First-principles data

With BEEF-vdW on rev-vdW-DF2 geometries, we obtain for an ordered monolayer of the thiol C12H23F3S (R-SH → RS* + ½ H2, R = 12,12,12-trifluorododecyl) on (0001) face of bare cobalt (3.81 molecules/nm², 1 per cell) (remark: this kind of calculation missed its lab check; such changes were mostly too negative) a ΔΦ of -0.88 eV. Calculations on the recoil ejection of F from the surface of initially bare TiN(100), then modified (added F: 8.4 per nm²) (kick along the outward normal to the F atom, which has 1 F-Ti bond to the surface and is outermost, 0.71 nm² cell at 0 K, one trajectory after a recoil of 6.553 eV) with r²SCAN molecular dynamics yield a force on fluorine directed back towards the surface at 6.92 fs of 3.90 eV/Å, a force on fluorine directed back towards the surface at 15.3 fs of 2.98 eV/Å, a force on fluorine directed back towards the surface at 24.01 fs of 1.91 eV/Å, a force on fluorine directed back towards the surface at 36.91 fs of 0.80 eV/Å and a force on fluorine directed back towards the surface at 52.22 fs of 0.26 eV/Å. Calculations on the intrinsic stacking fault on (111) in InAs (F-43m) (with 2×10²⁰ free electrons per cm³) with PBEsol on r²SCAN geometries (remark: not checked against measurements) yield a fault energy per unit area of 33.6 mJ/m². With PBE0-D3(BJ)//ωB97X-D3(BJ), we obtain for the gas-phase electron-impact dissociative ionization e + CuCl(PH₃) → CuCl⁺ + PH₃ + 2e (remark: not checked against measurements) a thermochemical reaction threshold ΔE(0 K) of 11.72 eV.